Calculated properties

trigonal NbSe2 (P-3m1) | r2SCAN+D4 | ρ 6.14 g/cm^3 | energy above the convex hull of competing phases 52 meV/atom | DOS(E_F) 0.59 per eV per atom; vs experiment: NbSe2 (P63/mmc): density = 6.3 g/cm³
tetragonal LiBa3Bi2 (I4/mmm) | DFT-r2SCAN | ρ 5.96 g/cm^3 | energy above the convex hull of competing phases 22 meV/atom | cohesive energy per atom 3.05 eV atom⁻¹ | DOS(E_F) 0.25 per eV per atom
cubic Rh2BeAl (Fm-3m) | DFT-r2SCAN | ρ 8.39 g/cm^3 | energy above the convex hull of competing phases 12 meV/atom | cohesive energy per atom 5.48 eV atom⁻¹ | DOS(E_F) 0.22 per eV per atom
monoclinic FeAs4 (C2/m) | DFT-r2SCAN | ρ 6.52 g/cm^3 | energy above the convex hull of competing phases 12 meV/atom | cohesive energy per atom 3.30 eV atom⁻¹
hexagonal Y3TiBi5 (P63/mcm) | DFT-r2SCAN | ρ 9.13 g/cm^3 | energy above the convex hull of competing phases 82 meV/atom | cohesive energy per atom 3.88 eV atom⁻¹ | DOS(E_F) 0.35 per eV per atom
VNi2Sb3 (Cmcm) | r2SCAN+rVV10 | ρ 8.15 g/cm^3 | cohesive energy per atom 4.10 eV atom⁻¹ | DOS(E_F) 0.36 per eV per atom
hexagonal SrHg2F6 (P-6) | r2SCAN+rVV10 | ρ 8.47 g/cm^3 | energy above the convex hull of competing phases 6 meV/atom | cohesive energy per atom 3.50 eV atom⁻¹
trigonal Zr2Co3Al (P-3m1) | DFT-r2SCAN | ρ 7.22 g/cm^3 | energy above the convex hull of competing phases 25 meV/atom | cohesive energy per atom 5.28 eV atom⁻¹ | DOS(E_F) 0.32 per eV per atom
Li2CrO2F (P-3m1) | r2SCAN+U | ρ 3.80 g/cm^3 | energy above the convex hull of competing phases 2 meV/atom
CsLaYCl7 (Cmcm) | r2SCAN+rVV10 | ρ 3.54 g/cm^3 | cohesive energy per atom 4.53 eV atom⁻¹
Pb2TiMoO7 (Ima2) | DFT-r2SCAN | ρ 7.48 g/cm^3 | energy above the convex hull of competing phases 127 meV/atom | cohesive energy per atom 5.36 eV atom⁻¹
cubic Li2ScPb (Fm-3m) | DFT-r2SCAN | ρ 5.96 g/cm^3 | energy above the convex hull of competing phases 134 meV/atom | cohesive energy per atom 2.78 eV atom⁻¹ | DOS(E_F) 0.39 per eV per atom
cubic LuPb (Pm-3m) | DFT-r2SCAN | ρ 11.71 g/cm^3 | energy above the convex hull of competing phases 180 meV/atom | cohesive energy per atom 3.91 eV atom⁻¹ | DOS(E_F) 0.74 per eV per atom
NaGd2CrS5 (Cmcm) | DFT-PBE | ρ 4.56 g/cm^3 | energy above the convex hull of competing phases 120 meV/atom | cohesive energy per atom 4.59 eV atom⁻¹
rhombohedral CsBiS2 (R-3m) | r2SCAN+rVV10 | ρ 5.61 g/cm^3 | energy above the convex hull of competing phases -27 meV/atom | cohesive energy per atom 3.29 eV atom⁻¹
SnMo6S8 Chevrel phase | DFT-r2SCAN | ρ 5.58 g/cm^3 | energy above the convex hull of competing phases 28 meV/atom | cohesive energy per atom 4.78 eV atom⁻¹ | DOS(E_F) 0.70 per eV per atom